Simulation summary

Crystal  Space group  System  Method  Remark  Result
beta-Br₃CsPb  -  -3% uniaxial deformation along [001], cell otherwise fixed  PET-MAD-S 1.6 (machine-learned potential)  -  ΔE vs. the undeformed cell 6.194 meV/atom; uniaxial tensile stress (negative in compression) -1.679 GPa
Al₃Ir₇  C2/m, monoclinic  biaxially strained by +2% in the (010) plane  PET-OMat-S (machine-learned potential)  -  ΔE vs. the undeformed cell 10.08 meV/atom; average in-plane stress (tensile positive) 5.087 GPa
CsMgNaPb  Ama2, orthorhombic  +1.5% uniaxial deformation along [001], cell otherwise fixed  DFT-PBEsol  -  ΔE vs. the undeformed cell 0.611 meV/atom; uniaxial tensile stress (negative in compression) 0.374 GPa
BaO₂Zn  P3₁21, trigonal  +2% uniaxial deformation along [0001], cell otherwise fixed  rigid-ion Morse (force field)  -  ΔE vs. the undeformed cell 2.079 meV/atom; uniaxial tensile stress (negative in compression) 1.912 GPa
Fe₃Sn  P6₃/mmc, hexagonal  +1% axial strain in the [1-100] direction  PET-OMat-S (machine-learned potential)  -  ΔE vs. the undeformed cell 0.677 meV/atom; uniaxial tensile stress (negative in compression) 1.601 GPa
Al₅Pt₂Ti  I4/mmm, tetragonal  -1.2% axial strain in the [100] direction  PET-OMAD-S (machine-learned potential)  -  ΔE vs. the undeformed cell 1.203 meV/atom; uniaxial tensile stress (negative in compression) -1.860 GPa
PPbZr₂  P6₃/mmc, hexagonal  biaxially strained by -1.5% in the (10-10) plane  DFT-PBEsol  -  ΔE vs. the undeformed cell 2.604 meV/atom; average in-plane stress (tensile positive) -1.528 GPa
BaCaO₆Ti₂  Amm2, orthorhombic  biaxially strained by +3% in the (010) plane  DFT-PBEsol  -  ΔE vs. the undeformed cell 17.96 meV/atom; average in-plane stress (tensile positive) 7.651 GPa
Sr2Ni2As2N  C2/m  -1% uniaxial strain along [001]  SevenNet-l3i5 (machine-learned potential)  -  ΔE vs. the undeformed cell 0.341 meV/atom; uniaxial tensile stress (negative in compression) -0.557 GPa
Al₈AsN₂P₄Sb  Fmm2, orthorhombic  +4.5% axial strain in the [001] direction  PET-OMat-S (machine-learned potential)  -  ΔE vs. the undeformed cell 7.958 meV/atom; uniaxial tensile stress (negative in compression) 3.084 GPa
K2CuAuCl6  I4/mmm  +0.5% biaxial strain in the (001) plane  DFT-r2SCAN  -  ΔE vs. the undeformed cell 0.092 meV/atom; average in-plane stress (tensile positive) 0.260 GPa
Au₆LaSi₂  P4/mmm, tetragonal  biaxially strained by -1.6% in the (001) plane  DFT-HSE06  doubtful  ΔE vs. the undeformed cell 1.286 meV/atom
ordered In₀.₅Al₀.₅As  P3m1, trigonal  biaxially strained by -3% in the (11-20) plane  DFT-PBEsol  -  ΔE vs. the undeformed cell 17.18 meV/atom; average in-plane stress (tensile positive) -3.517 GPa
PSb₂Y₃  P-3m1, trigonal  biaxially strained by -0.75% in the (0001) plane  PET-OMAD-S (machine-learned potential)  -  ΔE vs. the undeformed cell 0.933 meV/atom; average in-plane stress (tensile positive) -0.755 GPa
Be₅Fe  F-43m, cubic  +3% axial strain in the [001] direction  DFT-PBEsol  -  ΔE vs. the undeformed cell 5.643 meV/atom; uniaxial tensile stress (negative in compression) 7.518 GPa
CoPt4Ni3Si4  Pm  -3% biaxial strain in the (001) plane  SevenNet-0 (machine-learned potential)  -  ΔE vs. the undeformed cell 11.62 meV/atom; average in-plane stress (tensile positive) -4.256 GPa